Computed values

| crystal | system | theory | remark | energy of the valence band top at the Gamma point measured from the vacuum level above [eV] | VBM weight on layer 1 from the bottom [%] | VBM weight on layer 2 from the bottom [%] | VBM weight on layer 3 from the bottom [%] | CBM at K vs. vacuum (top surface) [eV] | contribution of layer 1 from the bottom to the conduction band minimum [%] |
|---|---|---|---|---|---|---|---|---|---|
| a stack of MoSe2, WSe2 and WSe2 (bottom to top) in AbA BcB AbA stacking | sites lettered from the bottom, anions in capitals, strained to a common lattice | r²SCAN+rVV10 | not checked against measurements | -5.111 | 14 | 63 | 23 | -3.966 | 100 |